Simulation summary

[r2SCAN+U] gillardite (Cu₃Ni(OH)₆Cl₂): hole effective mass in the ab plane = 8.6 mₑ, hole mass parallel to the c-axis = 11 mₑ
[r²SCAN] NiHf₂S₄ [Cm]: hole effective mass at 2° from the c* axis = 0.44 mₑ, hole eff. mass (b direction) = 0.47 mₑ, m_h* (2° from a) = 1.4 mₑ